At the DFT (PBE) level, V3O7 (I-4) shows a ρ_calc of 1.36 g/cm3, an energy above the lowest-energy combination of other phases of 49 meV/atom and an energy of cohesion of 6.09 eV/atom. Measurements on V3O7 (C2/c) find a density of 3.46 g/cm³ (single crystal, macroscopic density). According to r²SCAN+U, FeVO3(OH) (Cc) has an E_form of -1.9 eV/atom.